Relaxed structures from a DFT study of the reaction (O)2Sn(NMe2)2* + H2O → (O)2Sn(NMe2)(OH)* + HNMe2 (co-reactant's ligand exchange; following O-H* + Sn(NMe2)4 → O-Sn(NMe2)3* + HNMe2 and then O-H* + O-Sn(NMe2)3* → (O)2Sn(NMe2)2* + HNMe2; the grafted Sn is bonded to two O of the surface) on amorphous SiO2 with 4.1 OH per nm²

They can include metastable forms, forms that only their symmetry keeps from distorting, and reference structures, such as a clean host or a free molecule. Many lattices were held, and may come from another functional. Learned potentials proposed many of the starting structures, and made any amorphous part.

A slab (6 C, 29 H, 3 N, 60 O, 29 Si and 1 Sn atoms), relaxed in r2SCAN+rVV10 with the first 34 atoms held:
128
Lattice="12.0481 0 0 -0.1842 12.0409 0 0 0 27.5" pbc="T T F"
H 6.495 8.504 6
H 1.397 2.37 6.221
H 5.891 4.253 6.189
H 11.44 11.547 6.235
O 0.269 11.591 6.618
O 0.771 2.226 6.933
O 8.161 3.645 7.092
H 10.633 4.226 7.212
Si 6.606 3.958 7.436
Si 6.571 8.685 7.449
Si 0.771 0.764 7.654
O 7.192 10.182 7.743
H 2.94 4.14 7.884
Si 9.444 3.98 8.027
O 5.941 2.668 8.148
O 7.549 7.546 8.092
O 5.076 8.57 8.086
O 2.237 0.405 8.21
O 6.488 5.182 8.481
O 9.145 0.083 8.704
O 11.695 0.874 8.784
O 9.067 5.368 8.81
O 3.884 10.753 8.875
O 9.703 2.679 8.951
Si 7.654 6.183 8.968
Si 7.948 10.878 9
Si 3.326 0.06 9.347
Si 10.2 1.178 9.301
Si 4.285 9.267 9.312
O 8.806 9.659 9.647
O 2.968 8.441 9.835
O 6.863 11.426 10.101
O 5.329 9.28 10.562
O 2.308 11.819 10.685
Si 3.019 4.294 9.326
O 3.018 5.89 9.459
O 4.472 1.163 9.66
Si 5.367 2.514 9.67
O 4.386 3.747 9.992
O 1.807 3.58 10.136
O 7.314 6.416 10.535
Si 2.85 7.019 10.57
O 6.529 2.617 10.812
O 10.35 1.093 10.902
Si 9.195 9.472 11.216
O 1.403 6.786 11.266
O 11.725 3.283 11.53
O 10.68 9.993 11.509
O 4.131 7.03 11.582
Si 1.292 3.31 11.65
O 9 7.955 11.706
Si 7.109 11.492 11.706
O 9.042 3.185 11.761
Si 10.451 2.366 11.91
Si 4.961 8.402 11.911
O 7.97 0.861 12.045
Si 7.614 2.434 12.008
Si 7.654 7.082 11.961
Si 2.004 0.279 12.14
O 8.17 10.353 12.104
O 1.942 1.915 12.209
O 0.332 11.778 12.378
O 6.405 7.995 12.493
O 1.701 4.573 12.617
Si 1.178 6.119 12.735
O 5.863 11.335 12.728
Si 11.41 10.581 12.827
O 3.975 9.264 12.853
O 7.938 6.048 13.166
O 11.712 6.152 13.323
O 2.763 11.629 13.272
O 10.727 1.847 13.402
O 0.208 9.321 13.393
O 7.14 2.771 13.52
O 1.97 7.185 13.69
O 10.343 11.24 13.874
Si 3.375 10.284 13.958
H 3.088 3.12 14.395
Si 1.173 8.452 14.363
Si 5.962 11.294 14.38
Si 10.345 0.715 14.5
H 8.03 10.437 14.525
Si 8.265 6.47 14.715
O 9.722 7.212 14.711
Si 11.201 6.582 14.827
O 8.788 1 14.853
Si 7.407 1.877 14.879
H 3.857 5.375 14.935
O 2.293 9.491 14.884
O 7.139 10.273 14.861
O 4.577 10.696 14.941
O 6.254 0.744 14.957
H 7.039 8.328 15.137
H 1.728 2.413 15.274
C 2.608 3.055 15.379
O 7.129 7.391 15.376
O 0.182 7.72 15.433
O 8.421 5.123 15.623
O 11.325 0.795 15.76
N 2.23 4.395 15.813
H 9.363 4.953 15.832
O 11.148 5.297 15.804
C 3.375 5.292 15.917
H 7.575 3.738 16.044
H 3.32 2.569 16.064
O 7.29 2.809 16.175
H 3.062 6.296 16.21
H 11.491 1.648 16.269
H 4.133 4.936 16.631
Sn 0.605 4.62 16.965
N 11.824 2.798 17.46
H 9.831 3.516 17.497
H 1.661 1.905 17.819
C 10.51 2.918 18.108
H 11.511 7.632 18.093
H 10.066 1.92 18.203
H 2.002 7.52 18.22
C 0.681 1.996 18.297
H 0.268 0.987 18.402
N 0.638 5.895 18.536
H 10.592 6.168 18.5
H 2.739 5.974 18.704
C 11.505 6.729 18.721
C 1.865 6.617 18.837
H 10.571 3.364 19.111
H 0.814 2.419 19.303
H 11.453 7.047 19.771
H 1.847 6.935 19.888

A slab (6 C, 29 H, 3 N, 60 O, 29 Si and 1 Sn atoms), relaxed in r2SCAN+rVV10 with the first 34 atoms held:
128
Lattice="12.0481 0 0 -0.1842 12.0409 0 0 0 27.5" pbc="T T F"
H 6.495 8.504 6
H 1.397 2.37 6.221
H 5.891 4.253 6.189
H 11.44 11.547 6.235
O 0.269 11.591 6.618
O 0.771 2.226 6.933
O 8.161 3.645 7.092
H 10.633 4.226 7.212
Si 6.606 3.958 7.436
Si 6.571 8.685 7.449
Si 0.771 0.764 7.654
O 7.192 10.182 7.743
H 2.94 4.14 7.884
Si 9.444 3.98 8.027
O 5.941 2.668 8.148
O 7.549 7.546 8.092
O 5.076 8.57 8.086
O 2.237 0.405 8.21
O 6.488 5.182 8.481
O 9.145 0.083 8.704
O 11.695 0.874 8.784
O 9.067 5.368 8.81
O 3.884 10.753 8.875
O 9.703 2.679 8.951
Si 7.654 6.183 8.968
Si 7.948 10.878 9
Si 3.326 0.06 9.347
Si 10.2 1.178 9.301
Si 4.285 9.267 9.312
O 8.806 9.659 9.647
O 2.968 8.441 9.835
O 6.863 11.426 10.101
O 5.329 9.28 10.562
O 2.308 11.819 10.685
Si 3.019 4.294 9.327
O 3.023 5.89 9.457
O 4.473 1.162 9.66
Si 5.368 2.513 9.67
O 4.386 3.745 9.993
O 1.805 3.586 10.138
O 7.315 6.417 10.536
Si 2.852 7.018 10.568
O 6.529 2.617 10.813
O 10.348 1.093 10.902
Si 9.196 9.472 11.216
O 1.404 6.785 11.262
O 11.723 3.283 11.531
O 10.681 9.994 11.507
O 4.131 7.03 11.582
Si 1.29 3.311 11.651
O 9.001 7.956 11.707
Si 7.108 11.491 11.706
O 9.04 3.183 11.765
Si 10.45 2.365 11.912
Si 4.961 8.402 11.911
O 7.968 0.86 12.047
Si 7.613 2.433 12.011
Si 7.656 7.082 11.963
Si 2.003 0.28 12.139
O 8.17 10.353 12.104
O 1.941 1.916 12.206
O 0.331 11.78 12.378
O 6.406 7.992 12.494
O 1.698 4.573 12.62
Si 1.176 6.12 12.731
O 5.863 11.331 12.729
Si 11.411 10.581 12.825
O 3.974 9.264 12.851
O 7.945 6.048 13.166
O 11.712 6.153 13.325
O 2.764 11.631 13.272
O 10.728 1.844 13.403
O 0.211 9.321 13.388
O 7.138 2.77 13.522
O 1.969 7.183 13.691
O 10.343 11.237 13.873
Si 3.375 10.284 13.957
H 3.028 2.933 14.376
Si 1.174 8.453 14.362
Si 5.963 11.289 14.381
Si 10.345 0.713 14.501
H 8.03 10.43 14.528
Si 8.27 6.46 14.718
O 9.727 7.201 14.725
H 3.814 5.212 14.777
Si 11.21 6.579 14.835
O 8.788 1.001 14.854
Si 7.406 1.874 14.881
O 2.293 9.492 14.882
O 7.138 10.266 14.862
O 4.576 10.695 14.94
O 6.256 0.738 14.958
H 7.037 8.313 15.144
H 1.705 2.266 15.34
C 2.596 2.9 15.383
O 7.131 7.375 15.38
O 0.185 7.726 15.433
O 8.429 5.108 15.618
O 11.323 0.788 15.762
N 2.262 4.253 15.807
H 9.37 4.941 15.829
C 3.412 5.146 15.797
O 11.176 5.294 15.812
H 3.336 2.424 16.045
H 7.575 3.73 16.051
H 3.131 6.157 16.099
O 7.283 2.803 16.179
H 11.49 1.64 16.276
H 4.222 4.793 16.453
Sn 0.648 4.578 16.937
H 9.839 3.532 17.444
N 11.822 2.788 17.46
H 1.639 1.878 17.873
C 10.5 2.941 18.081
H 11.722 7.659 18.127
H 10.04 1.952 18.193
H 2.212 7.431 18.163
C 0.65 1.985 18.326
H 0.223 0.982 18.435
N 0.785 5.865 18.485
H 10.756 6.223 18.521
H 2.89 5.839 18.578
C 11.696 6.74 18.731
C 2.055 6.519 18.761
H 10.548 3.41 19.074
H 0.765 2.42 19.329
H 2.09 6.809 19.82
H 11.688 7.03 19.79

A slab (6 C, 29 H, 3 N, 60 O, 29 Si and 1 Sn atoms), relaxed in r2SCAN+rVV10 with the first 34 atoms held:
128
Lattice="12.0481 0 0 -0.1842 12.0409 0 0 0 27.5" pbc="T T F"
H 6.495 8.504 6
H 1.397 2.37 6.221
H 5.891 4.253 6.189
H 11.44 11.547 6.235
O 0.269 11.591 6.618
O 0.771 2.226 6.933
O 8.161 3.645 7.092
H 10.633 4.226 7.212
Si 6.606 3.958 7.436
Si 6.571 8.685 7.449
Si 0.771 0.764 7.654
O 7.192 10.182 7.743
H 2.94 4.14 7.884
Si 9.444 3.98 8.027
O 5.941 2.668 8.148
O 7.549 7.546 8.092
O 5.076 8.57 8.086
O 2.237 0.405 8.21
O 6.488 5.182 8.481
O 9.145 0.083 8.704
O 11.695 0.874 8.784
O 9.067 5.368 8.81
O 3.884 10.753 8.875
O 9.703 2.679 8.951
Si 7.654 6.183 8.968
Si 7.948 10.878 9
Si 3.326 0.06 9.347
Si 10.2 1.178 9.301
Si 4.285 9.267 9.312
O 8.806 9.659 9.647
O 2.968 8.441 9.835
O 6.863 11.426 10.101
O 5.329 9.28 10.562
O 2.308 11.819 10.685
Si 3.017 4.294 9.327
O 3.011 5.89 9.463
O 4.472 1.164 9.66
Si 5.367 2.515 9.67
O 4.386 3.748 9.992
O 1.806 3.579 10.137
O 7.313 6.418 10.535
Si 2.849 7.02 10.574
O 6.529 2.619 10.812
O 10.35 1.093 10.902
Si 9.197 9.471 11.215
O 1.406 6.79 11.28
O 11.726 3.283 11.536
O 10.685 9.987 11.499
O 4.132 7.031 11.583
Si 1.293 3.31 11.652
O 8.999 7.955 11.709
Si 7.11 11.491 11.705
O 9.043 3.184 11.766
Si 10.453 2.364 11.913
Si 4.96 8.404 11.912
O 7.971 0.86 12.044
Si 7.615 2.434 12.009
Si 7.652 7.083 11.961
Si 2.004 0.28 12.139
O 8.174 10.354 12.103
O 1.944 1.915 12.21
O 0.33 11.781 12.372
O 6.405 7.997 12.495
O 1.706 4.571 12.621
Si 1.185 6.116 12.747
O 5.865 11.332 12.728
Si 11.417 10.575 12.816
O 3.972 9.266 12.851
O 7.934 6.046 13.164
O 11.719 6.138 13.34
O 2.763 11.632 13.272
O 10.727 1.839 13.403
O 0.228 9.321 13.372
O 7.141 2.767 13.522
O 1.973 7.18 13.709
O 10.343 11.226 13.861
Si 3.373 10.285 13.958
H 3.116 3.163 14.399
Si 1.176 8.456 14.366
Si 5.963 11.287 14.379
Si 10.344 0.699 14.492
H 8.025 10.414 14.503
Si 8.265 6.458 14.713
O 9.72 7.199 14.711
O 8.788 0.988 14.848
Si 11.207 6.59 14.836
Si 7.41 1.868 14.879
O 2.292 9.497 14.886
O 7.139 10.264 14.858
O 4.577 10.695 14.94
O 6.256 0.737 14.959
H 3.853 5.452 15.081
H 7.035 8.311 15.144
H 1.741 2.42 15.225
C 2.618 3.061 15.37
O 7.135 7.376 15.388
O 0.165 7.747 15.427
O 8.425 5.107 15.614
O 11.324 0.766 15.753
H 9.364 4.949 15.839
O 11.158 5.319 15.838
N 2.228 4.378 15.856
H 3.318 2.548 16.048
H 7.579 3.727 16.044
C 3.365 5.27 16.048
O 7.298 2.797 16.178
H 11.479 1.617 16.267
H 3.038 6.236 16.441
H 4.12 4.849 16.729
Sn 0.588 4.584 16.977
N 11.795 2.754 17.466
H 9.81 3.491 17.516
H 1.633 1.856 17.803
C 10.481 2.868 18.111
H 10.958 6.876 18.051
H 10.024 1.873 18.177
C 0.656 1.94 18.287
H 0.244 0.929 18.38
N 0.803 6.018 18.38
C 11.686 6.743 18.856
H 2.665 5.268 19.017
H 10.54 3.285 19.128
H -0.058 7.743 19.191
H 0.794 2.344 19.301
C 1.797 5.802 19.417
H 11.182 6.246 19.701
H 2.155 6.771 19.792
H 1.413 5.237 20.283

A slab (6 C, 29 H, 3 N, 60 O, 29 Si and 1 Sn atoms), relaxed in r2SCAN+rVV10 with the first 34 atoms held:
128
Lattice="12.0481 0 0 -0.1842 12.0409 0 0 0 27.5" pbc="T T F"
H 6.495 8.504 6
H 1.397 2.37 6.221
H 5.891 4.253 6.189
H 11.44 11.547 6.236
O 0.269 11.59 6.618
O 0.771 2.226 6.933
O 8.161 3.645 7.092
H 10.634 4.226 7.212
Si 6.606 3.958 7.436
Si 6.571 8.685 7.449
Si 0.771 0.764 7.654
O 7.192 10.182 7.744
H 2.94 4.14 7.884
Si 9.444 3.98 8.027
O 5.941 2.668 8.148
O 7.549 7.546 8.092
O 5.076 8.57 8.086
O 2.237 0.405 8.21
O 6.488 5.182 8.481
O 9.145 0.083 8.704
O 11.695 0.874 8.784
O 9.067 5.368 8.81
O 3.884 10.753 8.875
O 9.703 2.679 8.951
Si 7.654 6.183 8.968
Si 7.948 10.878 9
Si 3.326 0.06 9.346
Si 10.2 1.178 9.301
Si 4.285 9.267 9.312
O 8.806 9.659 9.647
O 2.968 8.441 9.835
O 6.863 11.426 10.101
O 5.329 9.28 10.562
O 2.308 11.819 10.685
Si 3.018 4.293 9.327
O 3.018 5.889 9.459
O 4.473 1.162 9.661
Si 5.367 2.514 9.67
O 4.384 3.745 9.994
O 1.805 3.582 10.136
O 7.314 6.417 10.535
Si 2.85 7.019 10.57
O 6.529 2.618 10.812
O 10.35 1.094 10.902
Si 9.195 9.472 11.216
O 1.403 6.786 11.266
O 11.724 3.284 11.535
O 10.68 9.992 11.509
O 4.13 7.03 11.583
Si 1.291 3.31 11.651
O 8.999 7.956 11.708
Si 7.108 11.492 11.706
O 9.042 3.184 11.765
Si 10.451 2.365 11.913
Si 4.96 8.403 11.911
O 7.969 0.861 12.046
Si 7.613 2.435 12.009
Si 7.653 7.083 11.962
Si 2.002 0.279 12.139
O 8.169 10.353 12.104
O 1.94 1.914 12.206
O 0.33 11.778 12.379
O 6.404 7.995 12.494
O 1.703 4.571 12.619
Si 1.178 6.117 12.734
O 5.862 11.335 12.729
Si 11.41 10.58 12.827
O 3.973 9.264 12.852
O 7.938 6.049 13.166
O 11.712 6.148 13.325
O 2.761 11.63 13.273
O 10.726 1.844 13.405
O 0.209 9.32 13.392
O 7.137 2.772 13.52
O 1.969 7.179 13.695
O 10.342 11.237 13.874
Si 3.372 10.283 13.958
H 3.011 2.915 14.403
Si 1.173 8.45 14.363
Si 5.959 11.294 14.381
Si 10.34 0.712 14.502
H 8.028 10.441 14.535
Si 8.264 6.468 14.716
O 9.722 7.207 14.715
H 3.797 5.184 14.83
Si 11.203 6.579 14.829
O 8.782 0.998 14.851
Si 7.403 1.876 14.879
O 2.291 9.49 14.884
O 7.135 10.274 14.864
O 4.574 10.697 14.941
O 6.249 0.744 14.958
H 7.036 8.325 15.135
H 1.658 2.252 15.327
C 2.551 2.88 15.398
O 7.131 7.389 15.38
O 0.181 7.72 15.432
O 8.418 5.12 15.622
O 11.313 0.788 15.767
N 2.21 4.235 15.813
H 9.36 4.949 15.828
C 3.362 5.125 15.837
O 11.15 5.294 15.806
H 7.571 3.737 16.042
H 3.27 2.397 16.078
H 3.073 6.138 16.125
O 7.286 2.808 16.175
H 11.453 1.636 16.297
H 4.152 4.777 16.521
Sn 0.597 4.561 16.946
N 11.759 2.781 17.481
H 9.778 3.53 17.469
H 1.571 1.859 17.887
C 10.44 2.941 18.107
H 11.777 7.706 18.111
H 9.978 1.953 18.225
H 2.235 7.361 18.232
C 0.589 1.983 18.351
H 10.723 6.318 18.442
H 0.154 0.985 18.478
N 0.733 5.855 18.488
H 2.833 5.736 18.639
C 11.679 6.782 18.7
C 2.021 6.447 18.811
H 10.495 3.415 19.098
H 0.719 2.43 19.347
H 11.638 7.058 19.762
H 2.041 6.719 19.875

A slab (4 C, 22 H, 2 N, 60 O, 29 Si and 1 Sn atoms), relaxed in r2SCAN+rVV10 with the first 34 atoms held:
118
Lattice="12.0481 0 0 -0.1842 12.0409 0 0 0 27.5" pbc="T T F"
H 6.495 8.504 6
H 1.397 2.37 6.221
H 5.891 4.253 6.189
H 11.44 11.547 6.236
O 0.269 11.59 6.618
O 0.771 2.226 6.933
O 8.161 3.645 7.092
H 10.634 4.226 7.212
Si 6.606 3.958 7.436
Si 6.571 8.685 7.449
Si 0.771 0.764 7.654
O 7.192 10.182 7.744
H 2.94 4.14 7.884
Si 9.444 3.98 8.027
O 5.941 2.668 8.148
O 7.549 7.546 8.092
O 5.076 8.57 8.086
O 2.237 0.405 8.21
O 6.488 5.182 8.481
O 9.145 0.083 8.704
O 11.695 0.874 8.784
O 9.067 5.368 8.81
O 3.884 10.753 8.875
O 9.703 2.679 8.951
Si 7.654 6.183 8.968
Si 7.948 10.878 9
Si 3.326 0.06 9.346
Si 10.2 1.178 9.301
Si 4.285 9.267 9.312
O 8.806 9.659 9.647
O 2.968 8.441 9.835
O 6.863 11.426 10.101
O 5.329 9.28 10.562
O 2.308 11.819 10.685
Si 3.006 4.297 9.331
O 3.001 5.894 9.463
O 4.472 1.164 9.66
Si 5.36 2.519 9.667
O 4.377 3.749 9.989
O 1.797 3.597 10.156
O 7.325 6.425 10.536
Si 2.849 7.022 10.578
O 6.528 2.634 10.802
O 10.348 1.094 10.902
Si 9.204 9.479 11.214
O 1.412 6.794 11.297
O 10.689 10.012 11.485
O 11.731 3.271 11.569
O 4.14 7.027 11.577
Si 1.3 3.316 11.677
O 9.009 7.966 11.719
Si 7.111 11.49 11.704
O 9.043 3.184 11.774
Si 10.45 2.356 11.923
Si 4.965 8.4 11.911
O 7.96 0.866 12.028
Si 7.609 2.439 11.996
Si 7.664 7.087 11.964
Si 2.02 0.294 12.141
O 8.186 10.366 12.107
O 1.97 1.926 12.218
O 0.339 11.81 12.369
O 6.412 7.995 12.497
O 1.701 4.577 12.651
O 5.872 11.319 12.731
Si 1.187 6.125 12.765
O 3.971 9.259 12.847
Si 11.447 10.582 12.793
O 7.954 6.04 13.159
O 0.28 9.324 13.298
O 2.782 11.636 13.263
O 10.698 1.812 13.411
O 11.724 6.151 13.37
O 7.116 2.757 13.509
O 1.976 7.177 13.737
O 10.395 11.203 13.883
Si 3.377 10.285 13.951
Si 1.183 8.478 14.351
Si 5.958 11.268 14.382
Si 10.307 0.667 14.488
H 8.022 10.406 14.505
Si 8.265 6.411 14.72
O 8.73 0.914 14.788
Si 7.383 1.83 14.839
O 9.717 7.163 14.773
Si 11.235 6.616 14.87
O 2.288 9.52 14.882
O 7.141 10.257 14.871
O 4.58 10.668 14.942
O 6.215 0.725 14.957
H 7.05 8.278 15.153
O 7.145 7.345 15.402
O 0.136 7.839 15.409
O 8.388 5.04 15.582
O 11.164 0.822 15.834
H 7.439 3.73 15.89
O 11.34 5.388 15.911
O 7.341 2.783 16.139
H 10.89 1.624 16.364
Sn 9.82 4.725 16.962
H 0.417 3.547 17.349
N 10.468 2.854 17.495
H 8.861 7.83 17.724
H 10.618 7.532 17.776
H 8.591 2.056 18.04
C 11.833 2.994 18.046
H 0.209 1.99 18.163
C 9.674 7.363 18.301
C 9.605 2.123 18.436
H 10.002 1.107 18.544
N 9.465 5.936 18.547
H 7.327 6.105 18.697
H 11.846 3.491 19.026
C 8.196 5.692 19.232
H 9.739 7.877 19.269
H 9.585 2.584 19.434
H 8.033 4.619 19.378
H 8.232 6.16 20.224

A slab (4 C, 22 H, 2 N, 60 O, 29 Si and 1 Sn atoms), relaxed in r2SCAN+rVV10 with the first 34 atoms held:
118
Lattice="12.0481 0 0 -0.1842 12.0409 0 0 0 27.5" pbc="T T F"
H 6.495 8.504 6
H 1.397 2.37 6.221
H 5.891 4.253 6.189
H 11.44 11.547 6.236
O 0.269 11.59 6.618
O 0.771 2.226 6.933
O 8.161 3.645 7.092
H 10.634 4.226 7.212
Si 6.606 3.958 7.436
Si 6.571 8.685 7.449
Si 0.771 0.764 7.654
O 7.192 10.182 7.744
H 2.94 4.14 7.884
Si 9.444 3.98 8.027
O 5.941 2.668 8.148
O 7.549 7.546 8.092
O 5.076 8.57 8.086
O 2.237 0.405 8.21
O 6.488 5.182 8.481
O 9.145 0.083 8.704
O 11.695 0.874 8.784
O 9.067 5.368 8.81
O 3.884 10.753 8.875
O 9.703 2.679 8.951
Si 7.654 6.183 8.968
Si 7.948 10.878 9
Si 3.326 0.06 9.346
Si 10.2 1.178 9.301
Si 4.285 9.267 9.312
O 8.806 9.659 9.647
O 2.968 8.441 9.835
O 6.863 11.426 10.101
O 5.329 9.28 10.562
O 2.308 11.819 10.685
Si 3.006 4.298 9.33
O 3.002 5.895 9.463
O 4.472 1.164 9.661
Si 5.359 2.52 9.666
O 4.376 3.75 9.988
O 1.797 3.599 10.157
O 7.33 6.417 10.54
Si 2.848 7.022 10.579
O 6.527 2.638 10.801
O 10.349 1.093 10.901
Si 9.202 9.479 11.215
O 1.41 6.794 11.295
O 10.688 10.006 11.487
O 11.731 3.272 11.566
O 4.137 7.029 11.58
Si 1.299 3.318 11.678
O 9.008 7.966 11.72
Si 7.112 11.495 11.703
O 9.045 3.189 11.766
Si 10.45 2.358 11.918
Si 4.966 8.4 11.912
O 7.963 0.872 12.022
Si 7.612 2.444 11.99
Si 7.666 7.081 11.968
Si 2.018 0.294 12.14
O 8.185 10.369 12.107
O 1.967 1.927 12.219
O 0.336 11.81 12.364
O 6.413 7.992 12.493
O 1.694 4.579 12.653
O 5.872 11.335 12.732
Si 1.181 6.128 12.765
Si 11.451 10.578 12.792
O 3.98 9.264 12.851
O 7.959 6.042 13.172
O 0.287 9.324 13.299
O 2.777 11.636 13.264
O 10.695 1.814 13.407
O 11.717 6.164 13.366
O 7.127 2.766 13.506
O 1.978 7.175 13.736
O 10.401 11.199 13.883
Si 3.378 10.288 13.952
Si 1.187 8.476 14.354
Si 5.954 11.29 14.383
Si 10.308 0.663 14.479
H 8.025 10.449 14.53
Si 8.259 6.455 14.728
O 8.727 0.895 14.773
Si 7.398 1.835 14.833
O 9.715 7.193 14.775
Si 11.228 6.623 14.871
O 2.293 9.518 14.884
O 7.137 10.279 14.871
O 4.578 10.686 14.942
O 6.214 0.747 14.96
H 7.056 8.35 15.098
O 7.13 7.415 15.354
O 0.14 7.837 15.412
O 8.354 5.12 15.653
O 11.157 0.829 15.829
H 7.437 3.745 15.892
O 11.31 5.383 15.893
O 7.405 2.792 16.13
H 10.881 1.639 16.342
Sn 9.792 4.741 16.987
H 0.435 3.558 17.244
N 10.492 2.882 17.491
H 8.064 7.216 17.544
C 11.894 2.969 17.948
H 0.263 1.956 17.974
H 8.638 2.069 18.078
H 9.509 7.91 18.321
C 9.665 2.123 18.439
C 8.712 7.156 18.419
H 10.064 1.104 18.504
N 9.232 5.806 18.6
H 11.994 3.401 18.953
H 8.107 7.42 19.296
H 9.671 2.553 19.451
C 10.06 5.685 19.79
H 10.941 6.345 19.777
H 10.404 4.657 19.922
H 9.463 5.947 20.673

A slab (4 C, 22 H, 2 N, 60 O, 29 Si and 1 Sn atoms), relaxed in r2SCAN+rVV10 with the first 34 atoms held:
118
Lattice="12.0481 0 0 -0.1842 12.0409 0 0 0 27.5" pbc="T T F"
H 6.495 8.504 6
H 1.397 2.37 6.221
H 5.891 4.253 6.189
H 11.44 11.547 6.236
O 0.269 11.59 6.618
O 0.771 2.226 6.933
O 8.161 3.645 7.092
H 10.634 4.226 7.212
Si 6.606 3.958 7.436
Si 6.571 8.685 7.449
Si 0.771 0.764 7.654
O 7.192 10.182 7.744
H 2.94 4.14 7.884
Si 9.444 3.98 8.027
O 5.941 2.668 8.148
O 7.549 7.546 8.092
O 5.076 8.57 8.086
O 2.237 0.405 8.21
O 6.488 5.182 8.481
O 9.145 0.083 8.704
O 11.695 0.874 8.784
O 9.067 5.368 8.81
O 3.884 10.753 8.875
O 9.703 2.679 8.951
Si 7.654 6.183 8.968
Si 7.948 10.878 9
Si 3.326 0.06 9.346
Si 10.2 1.178 9.301
Si 4.285 9.267 9.312
O 8.806 9.659 9.647
O 2.968 8.441 9.835
O 6.863 11.426 10.101
O 5.329 9.28 10.562
O 2.308 11.819 10.685
Si 3.006 4.297 9.331
O 3.001 5.894 9.463
O 4.473 1.164 9.661
Si 5.361 2.519 9.667
O 4.377 3.749 9.989
O 1.797 3.597 10.156
O 7.325 6.425 10.536
Si 2.849 7.022 10.579
O 6.528 2.635 10.802
O 10.349 1.094 10.902
Si 9.204 9.48 11.214
O 1.412 6.794 11.298
O 10.689 10.012 11.485
O 11.731 3.271 11.57
O 4.139 7.027 11.578
Si 1.301 3.317 11.678
O 9.009 7.967 11.719
Si 7.111 11.491 11.704
O 9.044 3.184 11.775
Si 10.451 2.356 11.923
Si 4.964 8.4 11.911
O 7.962 0.867 12.026
Si 7.61 2.439 11.996
Si 7.664 7.088 11.964
Si 2.02 0.294 12.141
O 8.186 10.366 12.107
O 1.97 1.926 12.219
O 0.339 11.809 12.37
O 6.412 7.995 12.497
O 1.701 4.577 12.652
O 5.873 11.321 12.732
Si 1.187 6.124 12.767
O 3.972 9.26 12.848
Si 11.447 10.582 12.794
O 7.954 6.041 13.158
O 0.279 9.323 13.299
O 2.782 11.637 13.264
O 10.699 1.812 13.412
O 11.725 6.15 13.374
O 7.117 2.756 13.51
O 1.976 7.177 13.738
O 10.396 11.203 13.884
Si 3.377 10.286 13.951
Si 1.184 8.478 14.352
Si 5.959 11.268 14.383
Si 10.309 0.666 14.49
H 8.021 10.401 14.506
Si 8.268 6.409 14.72
O 8.731 0.913 14.79
Si 7.385 1.828 14.841
O 9.717 7.164 14.775
Si 11.236 6.617 14.875
O 2.289 9.52 14.882
O 7.139 10.254 14.871
O 4.58 10.669 14.942
O 6.217 0.723 14.961
H 7.046 8.271 15.154
O 7.147 7.339 15.406
O 0.138 7.84 15.412
O 8.393 5.034 15.575
O 11.166 0.82 15.835
H 7.442 3.73 15.887
O 11.342 5.392 15.918
O 7.345 2.783 16.14
H 10.893 1.62 16.371
Sn 9.82 4.717 16.958
H 0.431 3.537 17.342
N 10.478 2.852 17.497
H 8.987 7.845 17.699
H 10.717 7.454 17.874
C 11.843 3 18.048
H 8.602 2.063 18.054
H 0.214 1.998 18.187
C 9.73 7.332 18.328
C 9.614 2.138 18.451
N 9.43 5.916 18.544
H 7.296 6.175 18.516
H 10.011 1.124 18.579
H 11.855 3.518 19.017
C 8.1 5.736 19.125
H 7.881 4.673 19.27
H 9.748 7.835 19.303
H 9.592 2.62 19.439
H 8.076 6.219 20.11
